compound  space group  case  method  N(E) within ~0.2 eV of EF [states/eV per atom]
Si3CGe2  Imm2  uniaxial strain ε = +2% along [010]  DFT-r2SCAN  0.069